formula	space group	method	remark	mixing energy relative to Fe and Ni in the Im-3m structure [meV/atom]
FeNi₃	Fm-3m, cubic	WC	doubtful: it includes the strain energy of another functional's geometry	-41.84